{"formula": "wurtzite MgTe", "sg": "P63mc", "case": "(10-10) surface, 8.0 Å film", "xc": "DFT-PBEsol", "remark": "doubtful: it includes the strain energy of another functional's geometry", "surface energy σ [J m-2]": 0.37}